Simulation summary

According to RPBE, Pd4SiGe (P-6m2) has an average DOS within approximately ±0.2 eV of the Fermi level of 0.515 states/eV per atom.
At the r2SCAN meta-GGA level, Ba2AsTaO6 (P4/mmm, No. 123) shows an average DOS within approximately ±0.2 eV of the Fermi level of 0.049 states/eV per atom.